Computed values

According to r2SCAN meta-GGA, a (21-30) slab of LaTaSi3 in P63/mmc, no. 194 (slab: large) has an adsorption energy of S by r2SCAN of -1.98 eV.
At the r2SCAN meta-GGA level, a (010) slab of Ba2CrN3 in Cmce, no. 64 shows an adsorption energy of S by r2SCAN of -2.47 eV.
According to r2SCAN meta-GGA, a (101) slab of CaPd5Ge2 in I4/mmm, no. 139 (slab: large) has an adsorption energy of S by r2SCAN of -1.614 eV.
According to r2SCAN meta-GGA, Li2LaCu9 in R-3m (slab: large) (remark: −2.99 eV and −2.42 eV on other faces) has an adsorption energy of S by r2SCAN of -2.43 eV.
At the r2SCAN meta-GGA level, Hf2Ta2Al3 in P6/mmm, no. 191 (remark: −3.43 eV and −3.51 eV on other faces) shows an adsorption energy of S by r2SCAN of -2.88 eV.
According to r2SCAN meta-GGA, a (100) slab of Pd4S in P-421c, no. 114 has an adsorption energy of S by r2SCAN of -2.189 eV.
At the r2SCAN meta-GGA level, the (112) surface of Ta4Mo3Fe in Pmmm (slab: large) shows an adsorption energy of S by r2SCAN of -3.37 eV.
At the r2SCAN meta-GGA level, a (0001) slab of Ba2Pd12Ge7 in P-6, no. 174 (slab: large) shows an adsorption energy of S by r2SCAN of -1.744 eV.